Computed values

Q: What does HSE06+D3(BJ) give for Sn-site In (In_Sn) (site 2 of 4) in trigonal Sn4TaS6Se4 (space group P3m1) (1/12 substitution)?
A: The substitutional energy is 0.88 eV.

Q: What does r2SCAN+rVV10 give for O-site S (S_O) (site 3 of 3) in monoclinic Ti2FeKO6 (space group C2/c) (1/24 substitution) (remark: not the ground state; doubtful: it includes the strain energy of another functional's geometry)?
A: The substitutional energy is 2.93 eV.

Task: estimate the vdW-DF2 result for Cu substituting for Hg in MgHgZnTe3 (space group Cm) (1 in 6) (remark: doubtful: it includes the strain energy of another functional's geometry).
Answer: substitutional energy 0.09 eV

Task: estimate the rVV10 result for S-site O (O_S) (site 2 of 3) in trigonal In6TeS3Se2 (space group P3m1) (1/9 substitution).
Answer: substitutional energy -0.74 eV

Task: estimate the DFT-PBEsol result for Ge-site Sb (Sb_Ge) in triclinic MnYGeO5 (space group P-1) (1/4 substitution) (remark: doubtful: two programs disagree under PBEsol).
Answer: substitutional energy 2.64 eV

Task: estimate the DFT-r2SCAN result for S-site P (P_S) (site 3 of 4) in rhombohedral ZnCd6S4Se3 (space group R3m) (1/12 substitution).
Answer: substitutional energy 2.58 eV

Q: What does DFT-HSE06 give for Ca-site Co (Co_Ca) in cubic CaSiO3 perovskite (1/7 substitution) (remark: doubtful: the cell's symmetry or starting geometry may have kept it from a lower structure)?
A: The substitutional energy is 5.26 eV.

Task: estimate the r2SCAN+rVV10 result for Ge-site Co (Co_Ge) in orthorhombic CuGeO3 (1/6 substitution) (remark: not the ground state).
Answer: substitutional energy 3.08 eV

Task: estimate the DFT-HSE06 result for Hg-site Ag (Ag_Hg) (site 1 of 3) in monoclinic Hg5BeTe6 (space group Cm) (1/15 substitution).
Answer: substitutional energy 0.69 eV

Q: What does DFT-PBEsol give for Sc substituting for Zr in YZrZn (space group Cmcm) (1 in 12)?
A: The substitutional energy is -0.16 eV.

Task: estimate the r2SCAN+SOC result for Cd-site Cu (Cu_Cd) (site 2 of 2) in monoclinic Cd2Ba2As3 (space group C2/m) (1/12 substitution).
Answer: substitutional energy 0.90 eV

Q: What does DFT-r2SCAN give for Ta substituting for Sc (next to 1 Pd, 4 Rh and 3 Zn) in Sc4Rh2PdZn (space group R-3m) (1 in 16)?
A: The substitutional energy is 1.36 eV.

Task: estimate the DFT-HSE06 result for B substituting for Sn in 4H-SnS2 (space group P63mc) (1 in 8) (remark: doubtful: it includes the strain energy of another functional's geometry).
Answer: substitutional energy 2.92 eV

Q: What does SevenNet-l3i5 (machine-learned potential) give for Si-site Ge (Ge_Si) in Cr3Si-type Nb3Si (1/8 substitution)?
A: The substitutional energy is 0.31 eV.

Task: estimate the DFT-PBEsol result for Si-site Bi (Bi_Si) in rhombohedral Al3Co3Si (space group R-3m) (1/4 substitution).
Answer: substitutional energy 2.73 eV

Task: estimate the DFT-r2SCAN result for Si-site Ge (Ge_Si) in orthorhombic Pt2YSi (space group Pnma) (1/8 substitution).
Answer: substitutional energy 0.55 eV

Q: What does DFT-PBEsol give for Te-site P (P_Te) (site 1 of 4) in monoclinic Hg3Cd5Se4Te4 (space group Pm) (1/8 substitution)?
A: The substitutional energy is 1.41 eV.

Q: What does DFT-HSE06 give for Zn substituting for Mn in MnFe4 (space group R-3m) (1 in 7) (remark: doubtful: it includes the strain energy of another functional's geometry)?
A: The substitutional energy is -1.25 eV.

Task: estimate the DFT-r2SCAN result for Hg substituting for Ga (site 1 of 5) in InGa5P2As4 (space group Pmm2) (1 in 10).
Answer: substitutional energy 1.91 eV

Q: What does optB88-vdW give for Al-site Si (Si_Al) (site 1 of 3) in trigonal Al3In3NP5 (space group P3m1) (1/9 substitution) (remark: doubtful: it includes the strain energy of another functional's geometry)?
A: The substitutional energy is 1.49 eV.

Task: estimate the DFT-PBEsol result for Dy-site Lu (Lu_Dy) in L21 InAu2Dy (1/8 substitution) (remark: doubtful: the run may have ended in a false, metastable or unconverged electronic or spin state).
Answer: substitutional energy 0.30 eV

Q: What does DFT-r2SCAN give for Cd-site Pb (Pb_Cd) in B2 CdYb (1/16 substitution)?
A: The substitutional energy is -0.69 eV.

Task: estimate the DFT-r2SCAN result for Cr-site Fe (Fe_Cr) in tetragonal CrN (space group I4/m) (1/12 substitution).
Answer: substitutional energy 1.11 eV

Task: estimate the DFT-PBEsol result for Cl substituting for S in BaLa2S4 (space group I-42d) (1 in 16).
Answer: substitutional energy 0.39 eV